DFT results

Task: estimate the PBEsol result for monoclinic ZrVSe4 (space group Pc) (+1.6% biaxial strain in the (001) plane, other dimensions held).
Answer: average nearest-neighbour interatomic distance 2.543 Å, min. Zr–1NN distance 2.574 Å and d_max from Zr to its first coordination shell 2.800 Å

Task: estimate the r²SCAN result for trigonal InGa2Sb3 (space group P3m1).
Answer: G_VRH 28.15 GPa, E_VRH 70.87 GPa, stiffness matrix element C11 89.56 GPa, stiffness matrix element C12 30.54 GPa, stiffness matrix element C13 25.77 GPa and stiffness matrix element C33 97.79 GPa

Task: estimate the PBE result for rhombohedral cesium oxide (space group R-3m) (-1% biaxial strain in the (0001) plane) (remark: doubtful).
Answer: static εr 12

Task: estimate the MACE-MPA-0 (machine-learned potential) result for orthorhombic FeCoMnNi (space group Pmmm) (remark: not the ground state).
Answer: formation energy per atom 0.0 eV/atom

Q: What does PBE give for tetragonal GeIn2Te4 (space group I-4m2) (at 2 GPa)?
A: The DOS near EF (about ±0.2 eV) is 0.508 states/eV per atom.

When unstrained ZnGeN2 (Pna21) is measured, the band gap is 3.4 eV (photoluminescence).
Q: What does PBEsol give for orthorhombic zinc germanium nitride (+2% biaxial strain in the (001) plane, other dimensions held)?
A: The calculated E_gap is 1.5 eV.

Q: What does PBE give for cubic B4Sb3P (space group P-43m)?
A: The formation energy per atom is 0.3 eV/atom.

Q: What does PBEsol give for tetragonal InAgO (space group P-42m)?
A: The lowest optical phonon frequency at Γ (imaginary shown as negative) is -67.17 cm^-1.